[r²SCAN] Ta2Nb2Co4Si3Ge (I-42m): CBM effective mass = 0.26 mₑ
[r²SCAN+rVV10] τ-manganese aluminum, +0.5% uniaxial strain along [100]: mean density of states in a window of roughly ±0.2 eV centred on EF = 0.508 states/eV per atom, mean carrier speed at the Fermi energy = 5.366 10⁵ m/s, spin polarization around the Fermi energy = -45.31 %, maximum site-projected spin moment = 2.854 Bohr magnetons, strain energy Es = 0.256 meV/atom, tension-positive uniaxial stress = 1.092 GPa [observed: unstrained MnAl (τ, P4/mmm): ordered moment 1.94 μB (for Mn)]
[r²SCAN] TiNbV4 (F-43m), on the lattice of TiNbCr4: mean density of states in a window of roughly ±0.2 eV centred on EF = 1.598 states/eV per atom
[r²SCAN] Sc2S2Te (Immm), +1.5% biaxial strain in the (100) plane: strain energy Es = 4.043 meV/atom, half-trace of the in-plane stress tensor (compression negative) = 1.768 GPa
[PBEsol] magnesium selenide (P4_2/mnm), +2.25% shear strain between [001] and [110]: lowest optical-branch frequency at the BZ center (negative for an imaginary mode) = 22.62 1/cm, mean κ_lat (T = 300 K) = 6.045 W m-1 K-1, lattice thermal conductivity perpendicular to the c axis at 300 K = 5.470 W m-1 K-1, κL along the c axis at 300 K = 7.196 W m-1 K-1, Tr(κL)/3 at 300 K with zero isotopic mass variance = 6.227 W m-1 K-1
[HSE03] Fe3GaAl2 intermetallic (P4/mmm) (remark: doubtful: it relaxed to a cell whose proportions differ from the given one's by over 8%): computed E_gap = 0.0 eV
[PBEsol] rutile stannic oxide, +3.6% biaxial strain in the (110) plane: strain energy Es = 44.32 meV/atom, half-trace of the in-plane stress tensor (compression negative) = 15.08 GPa
[HISS] NaCrTiS4 (sodium chromium titanium sulfide) (Cm), at 2.5 GPa: computed E_gap = 1.4 eV